Calculated properties

With r2SCAN, we obtain for AlNi$_{4}$Ce (Cmmm) a Ce atomic magnetic moment μ(Ce) of 0.34 μB. Calculations on PuCaBr$_{4}$ (C2/m) with r²SCAN+rVV10 yield a Pu atomic magnetic moment μ(Pu) of 5.49 μB.